First-principles data

The (10-11) surface of BaCu4P2 (R-3m) (6.9 Å film) was studied in HSE06, where its theoretical energy gap equals 0.00 eV. Within HSE06, the (100) surface of LaAg3Al (I4mm) (4.3 Å film) is found to have a theoretical energy gap of 0.00 eV. Within r2SCAN, the (001) surface of Pt8In (I4/mmm) (3.9 Å film) is found to have a theoretical energy gap of 0.00 eV. The (10-10) surface of Zr2Ni4ZnAl (P-3m1) (14.1 Å film) was studied in HISS, where its theoretical energy gap equals 0.00 eV.